Computed values

With B3LYP-D4/C-PCM with no outer waters, we obtain for [Mg(HPO4)(H2O)5] in aqueous solution (octahedral, singlet, ligand bound by 1 phosphoryl O, protonated at phosphoryl O; ligand, in any protonation state: phosphate) a bond length from Mg to the ligand's phosphoryl O of 2.012 Å, a shortest Mg–O(water) distance of 2.099 Å and a maximum Mg–O(water) bond length of 2.123 Å.

With B3LYP-D4/C-PCM with no outer waters, we obtain for aqueous [Mg(H2PO4)(H2O)5]⁺ (octahedral, singlet, ligand bound by 1 phosphoryl O, protonated at phosphoryl O ×2; ligand, in any protonation state: phosphate) a bond length from Mg to the ligand's phosphoryl O of 2.032 Å, a shortest Mg–O(water) distance of 2.088 Å and a maximum Mg–O(water) bond length of 2.119 Å.